Computed values

| Crystal | System | Theory | Remark | Result |
|---|---|---|---|---|
| perovskite-structured SrTiO₃ | (001) film clamped to the lattice of SrIrO3, space group Ima2 | r2SCAN+rVV10 | not checked against measurements | mean Sr–X distance (X = bonded atom) 2.747 angstrom; min. Sr bond length 2.634 angstrom; CN_eff(Sr) 11.5; maximum displacement d_max of Sr from its ideal site 0.09 angstrom; mean Ti–X distance (X = bonded atom) 1.948 angstrom; min. Ti bond length 1.890 angstrom |
| perovskite SrZrO3 | (001) film at +2% biaxial strain, space group Pnma | r2SCAN+rVV10 | not checked against measurements | mean Sr–X distance (X = bonded atom) 2.708 angstrom; min. Sr bond length 2.539 angstrom; CN_eff(Sr) 7.9; maximum displacement d_max of Sr from its ideal site 0.16 angstrom; mean Zr–X distance (X = bonded atom) 2.111 angstrom; min. Zr bond length 2.080 angstrom |
| RP Sr₂TiO₄ | (001) film at -3% biaxial strain, space group Cmce | r2SCAN+rVV10 | not checked against measurements | mean Sr–X distance (X = bonded atom) 2.630 angstrom; min. Sr bond length 2.503 angstrom; CN_eff(Sr) 8.6; maximum displacement d_max of Sr from its ideal site 0.07 angstrom; mean Ti–X distance (X = bonded atom) 1.921 angstrom; min. Ti bond length 1.888 angstrom |
| perovskite cell of 4 SrTiO₃ units with co-substitution of 1 Sr by La and 1 Ti by Al | lowest arrangement found, (001) film clamped to the lattice of LaNiO3, space group P2 | r2SCAN+rVV10 | not checked against measurements; for one orientation of the dopants | mean Sr–X distance (X = bonded atom) 2.689 angstrom; min. Sr bond length 2.575 angstrom; CN_eff(Sr) 11.1; maximum displacement d_max of Sr from its ideal site 0.09 angstrom; mean La–X distance (X = bonded atom) 2.648 angstrom; min. La bond length 2.533 angstrom |
| rocksalt SrO | stress-free, space group Fm-3m | r2SCAN+rVV10 | not checked against measurements | mean Sr–X distance (X = bonded atom) 2.571 angstrom; min. Sr bond length 2.571 angstrom; CN_eff(Sr) 6; maximum displacement d_max of Sr from its ideal site 0.00 angstrom; maximum displacement d_max of O from its ideal site 0.00 angstrom |
| 4-formula-unit SrTiO₃ perovskite supercell with 1 Zr substituted for Ti | (111) film at 0% biaxial strain, space group P1 | r2SCAN+rVV10 | not checked against measurements; for one orientation of the dopants | mean Sr–X distance (X = bonded atom) 2.735 angstrom; min. Sr bond length 2.541 angstrom; CN_eff(Sr) 10.6; maximum displacement d_max of Sr from its ideal site 0.12 angstrom; mean Zr–X distance (X = bonded atom) 2.069 angstrom; min. Zr bond length 2.056 angstrom |
| perovskite SrSnO3 | stress-free, space group Pnma | r2SCAN+rVV10 | not checked against measurements | mean Sr–X distance (X = bonded atom) 2.672 angstrom; min. Sr bond length 2.509 angstrom; CN_eff(Sr) 8.4; maximum displacement d_max of Sr from its ideal site 0.16 angstrom; mean Sn–X distance (X = bonded atom) 2.057 angstrom; min. Sn bond length 2.056 angstrom |
| defect-pyrochlore-type SrGeO₃ | stress-free, space group Fd-3m | r2SCAN+rVV10 | not checked against measurements; the defect-pyrochlore cell's phonons weren't tested | mean Sr–X distance (X = bonded atom) 2.495 angstrom; CN_eff(Sr) 6; mean Ge–X distance (X = bonded atom) 1.918 angstrom; CN_eff(Ge) 6 |
| perovskite SrTiO3 with 1 Ga for Ti and 1 F for O in 4 formula units | lowest arrangement found, stress-free, space group Pm | r2SCAN+rVV10 | not checked against measurements | mean Sr–X distance (X = bonded atom) 2.731 angstrom; min. Sr bond length 2.592 angstrom; CN_eff(Sr) 11.3; maximum displacement d_max of Sr from its ideal site 0.07 angstrom; mean Ti–X distance (X = bonded atom) 1.939 angstrom; min. Ti bond length 1.806 angstrom |
| SrTiO₃/SrZrO₃ superlattice (perovskite structure, (110) orientation) | 1 and 1 cation planes in turn, stress-free, space group P21 | r2SCAN+rVV10 | not checked against measurements | mean Sr–X distance (X = bonded atom) 2.717 angstrom; min. Sr bond length 2.508 angstrom; CN_eff(Sr) 9.3; maximum displacement d_max of Sr from its ideal site 0.13 angstrom; mean Zr–X distance (X = bonded atom) 2.077 angstrom; min. Zr bond length 2.052 angstrom |
| perovskite SrTiO3 with 1 La for Sr and 1 Al for Ti in 8 formula units | one quasi-random cell, stress-free, space group P1 | r2SCAN+rVV10 | not checked against measurements | mean Sr–X distance (X = bonded atom) 2.726 angstrom; min. Sr bond length 2.582 angstrom; CN_eff(Sr) 11.4; maximum displacement d_max of Sr from its ideal site 0.07 angstrom; mean La–X distance (X = bonded atom) 2.667 angstrom; min. La bond length 2.555 angstrom |
| perovskite-structured SrTiO₃ | (111) film at 0% biaxial strain, space group R3c | r2SCAN+rVV10 | not checked against measurements; its symmetry isn't settled | mean Sr–X distance (X = bonded atom) 2.743 angstrom; min. Sr bond length 2.647 angstrom; CN_eff(Sr) 11.7; maximum displacement d_max of Sr from its ideal site 0.04 angstrom; mean Ti–X distance (X = bonded atom) 1.948 angstrom; min. Ti bond length 1.918 angstrom |
| a (111) superlattice of perovskite SrTiO3 and SrSnO3 | 2 and 2 cation planes in turn, stress-free, space group Pc | r2SCAN+rVV10 | not checked against measurements | mean Sr–X distance (X = bonded atom) 2.719 angstrom; min. Sr bond length 2.514 angstrom; CN_eff(Sr) 10.0; maximum displacement d_max of Sr from its ideal site 0.14 angstrom; mean Ti–X distance (X = bonded atom) 1.965 angstrom; min. Ti bond length 1.943 angstrom |
| 4-formula-unit perovskite SrTiO₃ cell containing 1 Y and 1 Nb in place of Ti atoms | lowest arrangement found, stress-free, space group P1 | r2SCAN+rVV10 | not checked against measurements | mean Sr–X distance (X = bonded atom) 2.703 angstrom; min. Sr bond length 2.495 angstrom; CN_eff(Sr) 9.1; maximum displacement d_max of Sr from its ideal site 0.23 angstrom; mean Ti–X distance (X = bonded atom) 1.934 angstrom; min. Ti bond length 1.862 angstrom |
| Sr₂TiO₄:Pb (Ruddlesden-Popper structure, 1 Pb in place of Sr per 4 f.u.) | stress-free, space group Cm | r2SCAN+rVV10 | not checked against measurements | mean Sr–X distance (X = bonded atom) 2.663 angstrom; min. Sr bond length 2.459 angstrom; CN_eff(Sr) 8.7; maximum displacement d_max of Sr from its ideal site 0.05 angstrom; mean Pb–X distance (X = bonded atom) 2.587 angstrom; min. Pb bond length 2.410 angstrom |
| RP Sr₅Ti₄O₁₃ | (001) film clamped to the lattice of SrVO3, space group Ccce | r2SCAN+rVV10 | not checked against measurements | mean Sr–X distance (X = bonded atom) 2.680 angstrom; min. Sr bond length 2.492 angstrom; CN_eff(Sr) 10.3; maximum displacement d_max of Sr from its ideal site 0.04 angstrom; mean Ti–X distance (X = bonded atom) 1.937 angstrom; min. Ti bond length 1.912 angstrom |
| perovskite-structured SrHfO₃ | (001) film at +2% biaxial strain, space group Pnma | r2SCAN+rVV10 | not checked against measurements | mean Sr–X distance (X = bonded atom) 2.728 angstrom; min. Sr bond length 2.542 angstrom; CN_eff(Sr) 8.4; maximum displacement d_max of Sr from its ideal site 0.13 angstrom; mean Hf–X distance (X = bonded atom) 2.092 angstrom; min. Hf bond length 2.062 angstrom |
| perovskite-phase SrTiO₃ with 1 yttrium substituted for titanium and 1 hydrogen interstitial for every 4 formula units | lowest arrangement found, stress-free, space group P1 | r2SCAN+rVV10 | not checked against measurements | mean Sr–X distance (X = bonded atom) 2.720 angstrom; min. Sr bond length 2.525 angstrom; CN_eff(Sr) 9.8; maximum displacement d_max of Sr from its ideal site 0.33 angstrom; mean Ti–X distance (X = bonded atom) 1.932 angstrom; min. Ti bond length 1.816 angstrom |